Simulation summary

SnGe11 (space group C222) (-1.5% biaxial strain in the (010) plane) was studied in GFN1-xTB (tight binding), where its DOS within ~0.4 eV of EF equals 0.069 states/eV per atom, its strain energy per atom equals 3.836 meV per atom and its direction-averaged in-plane stress σip (positive for tension) equals -1.650 GPa.